First-principles data

Calculations on Rb2P3N3 [Fmmm] with r2SCAN (remark: doubtful) yield an average high-frequency dielectric constant of 5.179 and a polarization-averaged long-wavelength refractive index of 2.276.

With PBEsol, we obtain for AuSnBi [F-43m] (remark: without LO-TO splitting) a highest Γ-point phonon frequency of 95 1/cm.